First-principles data

compound & symmetry & functional & remark & formation energy referenced to the C222 phases of GeHf$_{2}$O$_{6}$ and ZrHf$_{2}$O$_{6}$ [meV per atom] \\
\hline
ZrGeHf4O12 & I222 & revTPSS & doubtful: it includes the strain energy of another functional's geometry & 0.836 \\